Calculations on the (111) surface of half-Heusler ScNiSb in F-43m (ending in Sc over Ni, from the bulk band edges) with HSE06 yield an E_vac − E_CBM of 3.06 eV.
Calculations on the LaNiBi (111) surface in F-43m (top layer Bi, then Ni, from the bulk band edges) with HSE06 yield an E_vac − E_CBM of 4.42 eV.
Calculations on the Cu6TaNbS8 (100) surface in P-4m2 (top layer a half-occupied layer of Cu2S2, then CuTaS2, Cu2S2 and CuNbS2, from the bulk band edges) with HSE06 yield an E_vac − E_CBM of 2.82 eV.
With r²SCAN, we obtain for the Cu6SnWSe8 (100) surface in F-43m (top layer a half-occupied layer of Cu2Sn, then 4 Se, from the bulk band edges) an E_vac − E_CBM of 4.74 eV.